DFT results

- ordered Ga0.125Al0.875 in P4/mmm, #123: DFT (PBEsol) formation enthalpy 0.0 eV/atom
- Ga7N2P5 in R3m: DFT (PBEsol) formation enthalpy -0.3 eV/atom
- PbHfH6 in R-3m, #166: DFT (PBEsol) (remark: doubtful: it includes the strain energy of another functional's geometry) formation enthalpy 0.0 eV/atom
- TiNbO4 in Pmma, #51: r2SCAN meta-GGA formation enthalpy -3.0 eV/atom
- ordered InTe0.5Se0.5 in R3m, #160: PBE+D3(BJ)+SOC formation enthalpy -0.4 eV/atom
- Be2InN2Cl in P-6m2: MS2 formation enthalpy -0.4 eV/atom
- Fe4S3F5 in Cmcm, #63: DFT (PBEsol) (remark: not the ground state) formation enthalpy -1.1 eV/atom
- ordered ZnSe0.8Te0.2 in I-4m2, #119: DFT (PBEsol) formation enthalpy -0.6 eV/atom
- Cr6CoCu in P-6m2, #187: DFT (PBE) formation enthalpy 0.3 eV/atom
- Ge5Si11 in Pm: MS2 (remark: doubtful: it includes the strain energy of another functional's geometry) formation enthalpy 0.0 eV/atom
- WSTe in P63mc, #186: MACE-MPA-0 (machine-learned potential) (remark: doubtful: it includes the strain energy of another functional's geometry) formation enthalpy -0.4 eV/atom
- CsCdIBr2 in P4/mmm, #123: r2SCAN meta-GGA formation enthalpy -1.5 eV/atom
- Co4GaBi in P-6m2, #187: SevenNet-0 (machine-learned potential) formation enthalpy 0.2 eV/atom
- NbN in P63mc: PW91 (remark: doubtful: it includes the strain energy of another functional's geometry) formation enthalpy -0.8 eV/atom [expt.: NbN (hexagonal): formation enthalpy = -55.9 kcal/mol (298 K)]
- Sr2AlTaTe6 in C2/m, #12: MACE-MPA-0 (machine-learned potential) formation enthalpy -0.7 eV/atom
- VW2SiGe5 in Cm, #8: DFT (PBE) (remark: doubtful: it includes the strain energy of another functional's geometry) formation enthalpy 0.0 eV/atom
- ordered Ta0.25Nb0.75As0.5P0.5 in Cm, #8: DFT (PBE) formation enthalpy -0.8 eV/atom
- ordered GaP0.2As0.8 in I-4, #82: DFT (PBE) (remark: doubtful: it includes the strain energy of another functional's geometry) formation enthalpy -0.3 eV/atom
- Mg14CdSb in P-6m2: r2SCAN meta-GGA formation enthalpy 0.0 eV/atom
- Nd3MnPt5 in R-3: DFT (PBE) formation enthalpy -0.9 eV/atom
- SnCd3Zn2O6 in P3m1, #156: DFT (PBE) formation enthalpy -1.1 eV/atom
- Y2AsPO8 in I-4m2, #119: SevenNet-l3i5 (machine-learned potential) formation enthalpy -2.7 eV/atom
- Al2GeSiO7 in Cm, #8: revPBE (remark: doubtful: it includes the strain energy of another functional's geometry) formation enthalpy -2.3 eV/atom
- AlInO3 in P63/mmc, #194: DFT-LDA formation enthalpy -2.6 eV/atom